{"compound": "ScNiCu intermetallic", "space_group": "Cmcm", "system": "(100) slab, 5.9 Å thick layer", "method": "HSEsol", "remark": "doubtful: it includes the strain energy of another functional's geometry", "surface energy [J/m2]": 1.73}
{"compound": "CuCrS₂ (copper chromium sulfide)", "space_group": "R3m", "system": "(112̄0) slab, 3.5 Å thick layer", "method": "DFT-PBEsol", "surface energy [J/m2]": 0.56}
{"compound": "Ta₂NbGe₂ (tantalum niobium germanide)", "space_group": "P4/mbm", "system": "(100) slab, 3.4 Å thick layer", "method": "SevenNet-0 (machine-learned potential)", "surface energy [J/m2]": 2.20}
{"compound": "Ga2Al2PSb3", "space_group": "Cm", "system": "(010) surface, 4.2 Å film", "method": "PET-MAD-S 1.6 (machine-learned potential)", "surface energy [J/m2]": 0.53}
{"compound": "TiZn₃ intermetallic", "space_group": "P6₃/mmc", "system": "(0001) slab, 4.3 Å thick layer", "method": "MS0", "remark": "doubtful: it includes the strain energy of another functional's geometry", "surface energy [J/m2]": 1.40}
{"compound": "Cd₂OS", "space_group": "Cmc2₁", "system": "(110) slab, 3.5 Å thick layer", "method": "AM05", "remark": "doubtful: it includes the strain energy of another functional's geometry", "surface energy [J/m2]": 0.36}
{"compound": "YbNi₂Ge₂ (ytterbium nickel germanide)", "space_group": "I4/mmm", "system": "(100) slab, 6.0 Å thick layer", "method": "hybrid DFT (HSE06)", "remark": "doubtful: it includes the strain energy of another functional's geometry", "surface energy [J/m2]": 1.27}
{"compound": "Zr₂TaFe intermetallic", "space_group": "P4mm", "system": "(110) slab, 6.6 Å thick layer", "method": "DFT-PBEsol", "surface energy [J/m2]": 1.95}
{"compound": "Cu₂CoBr₄ (copper cobalt bromide)", "space_group": "I4̄2m", "system": "(101) slab, 14.8 Å thick layer", "method": "hybrid DFT (HSE06)", "surface energy [J/m2]": 0.07}
{"compound": "BaAgBi intermetallic", "space_group": "P4/nmm", "system": "(100) slab, 10.0 Å thick layer", "method": "DFT (r2SCAN)", "surface energy [J/m2]": 0.56}
{"compound": "CsRbPdS2", "space_group": "Imm2", "system": "(100) surface, 11.0 Å film", "method": "r²SCAN+SOC", "surface energy [J/m2]": 0.69}
{"compound": "InPd4Sb3", "space_group": "Imm2", "system": "(010) surface, 5.6 Å film", "method": "hybrid DFT (HSE06)", "remark": "doubtful: it includes the strain energy of another functional's geometry", "surface energy [J/m2]": 1.08}
{"compound": "Ba₃LaO₄ (barium lanthanum oxide)", "space_group": "I4/mmm", "system": "(100) slab, 13.4 Å thick layer", "method": "N12", "remark": "doubtful: it includes the strain energy of another functional's geometry", "surface energy [J/m2]": 0.30}
{"compound": "Cr₂CoB₂ (chromium cobalt boride)", "space_group": "P4/mbm", "system": "(101) slab, 7.8 Å thick layer", "method": "DFT (r2SCAN)", "surface energy [J/m2]": 3.34}
{"compound": "Sc₂NbZn intermetallic", "space_group": "P4/mmm", "system": "(110) slab, 6.5 Å thick layer", "method": "r²SCAN+SOC", "surface energy [J/m2]": 1.33}
{"compound": "BaPtPdIn₂ intermetallic", "space_group": "P4/nmm", "system": "(100) slab, 7.1 Å thick layer", "method": "hybrid DFT (HSE06)", "remark": "doubtful: it includes the strain energy of another functional's geometry", "surface energy [J/m2]": 0.72}
{"compound": "MgAg₅Ga₆ intermetallic", "space_group": "C2/m", "system": "(010) slab, 13.2 Å thick layer", "method": "DFT-PBEsol", "surface energy [J/m2]": 0.86}
{"compound": "Ba₃Ca₄ intermetallic", "space_group": "I4/mmm", "system": "(101) slab, 9.2 Å thick layer", "method": "DFT-PBEsol", "surface energy [J/m2]": 0.46}
{"compound": "SrAu₅Ga intermetallic", "space_group": "I4̄m2", "system": "(100) slab, 10.7 Å thick layer", "method": "DFT (r2SCAN)", "surface energy [J/m2]": 0.85}
{"compound": "CuNi₃Sn₂Sb (copper nickel tin antimonide)", "space_group": "Cm", "system": "(010) slab, 6.0 Å thick layer", "method": "BEEF-vdW", "remark": "doubtful: it includes the strain energy of another functional's geometry", "surface energy [J/m2]": 1.12}
{"compound": "Hf₃RhCo₂ intermetallic", "space_group": "Cmmm", "system": "(010) slab, 13.4 Å thick layer", "method": "DFT (r2SCAN)", "surface energy [J/m2]": 1.83}
{"compound": "Pb7S3Se4", "space_group": "C2/m", "system": "(110) surface, 8.3 Å film", "method": "DFT (LDA)", "remark": "doubtful: it includes the strain energy of another functional's geometry", "surface energy [J/m2]": 0.50}
{"compound": "Co₂Ag intermetallic", "space_group": "P3̄m1", "system": "(101̄0) slab, 9.1 Å thick layer", "method": "hybrid DFT (HSE06)", "remark": "doubtful: it includes the strain energy of another functional's geometry", "surface energy [J/m2]": 1.12}
{"compound": "Pd₂Au₅Ag₂ intermetallic", "space_group": "C2/m", "system": "(001) slab, 8.1 Å thick layer", "method": "SCAN+rVV10", "remark": "doubtful: it includes the strain energy of another functional's geometry", "surface energy [J/m2]": 1.47}
{"compound": "ordered Mg₀.₅Cd₀.₅Te", "space_group": "Pmc2₁", "system": "(110) slab, 4.0 Å thick layer", "method": "DFT-PBEsol", "surface energy [J/m2]": 0.26}
{"compound": "CsSnSe₃ (cesium tin selenide)", "space_group": "P1̄", "system": "(100) slab, 5.9 Å thick layer", "method": "DFT (r2SCAN)", "surface energy [J/m2]": 0.13}
{"compound": "BeZnS₂ (beryllium zinc sulfide)", "space_group": "Cm", "system": "(112̄0) slab, 3.6 Å thick layer", "method": "MS1", "remark": "doubtful: it includes the strain energy of another functional's geometry", "surface energy [J/m2]": 0.31}
{"compound": "Ba₃ZnN₂O", "space_group": "P4/mmm", "system": "(110) slab, 11.5 Å thick layer", "method": "r²SCAN+SOC", "surface energy [J/m2]": 0.39}
{"compound": "Pd7Ag6", "space_group": "R-3m", "system": "(10-11) surface, 13.3 Å film", "method": "hybrid DFT (HSE06)", "remark": "doubtful: it includes the strain energy of another functional's geometry", "surface energy [J/m2]": 1.04}
{"compound": "PtIn₄ intermetallic", "space_group": "P4/nbm", "system": "(101) slab, 8.5 Å thick layer", "method": "DFT (r2SCAN)", "remark": "doubtful: it includes the strain energy of another functional's geometry", "surface energy [J/m2]": 0.69}
{"compound": "PtNi₂Cu₃ intermetallic", "space_group": "P3m1", "system": "(112̄0) slab, 6.5 Å thick layer", "method": "DFT (r2SCAN)", "remark": "doubtful", "surface energy [J/m2]": 1.96}
{"compound": "Sc3As2S", "space_group": "P-3m1", "system": "(10-10) surface, 6.5 Å film", "method": "DFT (r2SCAN)", "surface energy [J/m2]": 1.93}